Q: What does RPBE on r2SCAN+rVV10 geometries give for a shorted capacitor of polar (Pca21) Hf0.5Zr0.5O2 (001) between O-ended IrO2(100) electrodes (8 cation planes thick, ordered alloy, rutile IrO2 strained to fit the film, abrupt single-domain model, polarization counted from cubic fluorite, with 1 O added for each outermost cation at its top interface) (remark: not checked against measurements)?
A: The energy difference between the polarities (polarized up minus down) is -1.02 J/m².

Q: What does PBEsol with a finer k-mesh on r2SCAN+rVV10 geometries give for a ferroelectric o-phase (Pca21) Hf0.5Zr0.5O2 (001) layer between two grounded Ta-terminated TaN (111) contacts (8 cation planes thick, ordered alloy, rock-salt TaN strained to fit the film, abrupt single-domain model, polarization counted from cubic fluorite, with 1/2 F added for each outermost cation at its top interface) (remark: not checked against measurements; an electrode reconstructed)?
A: The energy difference between the polarities (polarized up minus down) is -0.07 J/m².

Task: estimate the PBEsol with a finer k-mesh on r2SCAN+rVV10 geometries result for a shorted capacitor of polar (Pca21) HfO2 (111) between Ru(0001) electrodes (6 cation planes thick, hcp Ru strained to fit the film, abrupt single-domain model, polarization counted from cubic fluorite, with 1/2 O added for each outermost cation at its top interface) (remark: not checked against measurements).
Answer: energy difference between the polarities (polarized up minus down) -0.49 J/m²

Task: estimate the PBEsol with a finer k-mesh on r2SCAN+rVV10 geometries result for a shorted capacitor of polar (Pca21) Hf0.5Zr0.5O2 (001) between O-ended RuO2(100) electrodes (8 cation planes thick, ordered alloy, rutile RuO2 strained to fit the film, abrupt single-domain model, polarization counted from cubic fluorite, with 1/2 N added for each outermost cation at its top interface) (remark: not checked against measurements; an energy is sensitive to spin).
Answer: energy difference between the polarities (polarized up minus down) -0.55 J/m²